- TaHf₂VSi₄ in No. 47, at 6 GPa: r2SCAN largest V–ligand distance in the first coordination shell 2.508 Å, volume change -3.776 %
- V₃Ta₃Ti₂ in No. 71, at 20 GPa: r2SCAN largest V–ligand distance in the first coordination shell 3.080 Å, volume change -9.377 %
- WV₂O₈ in No. 35, -1% biaxial strain in the (001) plane: r2SCAN largest V–ligand distance in the first coordination shell 1.987 Å, strain along the (001) plane normal 1.523 %
- V3Se4 in P-1: PBEsol largest V–ligand distance in the first coordination shell 2.794 Å
- Ir₄V₂Ti₂ScY in No. 21, -1.5% biaxial strain in the (001) plane: r2SCAN largest V–ligand distance in the first coordination shell 2.468 Å, strain along the (001) plane normal 1.685 %
- alpha-TeVO₄ in No. 14, +1.5% biaxial strain in the (100) plane: r2SCAN largest V–ligand distance in the first coordination shell 2.100 Å, strain along the (100) plane normal -1.075 %
- CoV₁₁ in No. 71, -1.2% uniaxial strain along [001]: r2SCAN largest V–ligand distance in the first coordination shell 2.616 Å, strain averaged over the two transverse directions 0.501 %
- Ti₃V₂Si₄ in No. 14, +1.5% biaxial strain in the (001) plane: r2SCAN largest V–ligand distance in the first coordination shell 2.691 Å, strain along the (001) plane normal -0.686 %
- V₆ZrHfGe₄ in No. 38: r2SCAN largest V–ligand distance in the first coordination shell 3.312 Å
- CV2 in Pbcn, at 10 GPa: r2SCAN largest V–ligand distance in the first coordination shell 2.014 Å, volume change -3.525 %
- V3Co7 in C2/m, +0.5% biaxial strain in the (100) plane: r2SCAN largest V–ligand distance in the first coordination shell 2.729 Å, strain along the (100) plane normal -0.378 %
- CrVCaB₆ in No. 44, +0.8% biaxial strain in the (001) plane: r2SCAN largest V–ligand distance in the first coordination shell 2.242 Å, strain along the (001) plane normal -0.416 %